Simulation summary

## tetragonal (P42/nmc) HfO2 with Y on 12.5% of the cation sites and W on 6.25% of the cation sites, stress-free, one quasi-random Hf26Y4W2O64 cell
GGA-PBEsol results
remark: the same calculation in r2SCAN+rVV10 missed its lab check; the tetragonal cell is distorted, and is tetragonal only on average
ε_r^S (static, mean): 30.4
lowest eigenvalue of the clamped static dielectric tensor: 24.7
intermediate principal value of the clamped static dielectric tensor: 32.6
largest principal static ε_r at constant strain: 33.8

## CHOH adsorbed on Al/Cu-terminated η2-CuAl(001) (axes b < c < a)
rev-vdW-DF2 results
remark: this method missed its lab check
formation energy E_f with respect to gaseous CH₄, H₂O and H₂: 1.39 eV